Calculated properties

We ran DFT-PBEsol on Co2WAl2 in I4/mmm, no. 139 and found that its lowest optical phonon frequency at Γ (imaginary shown as negative) is 55.16 cm-1.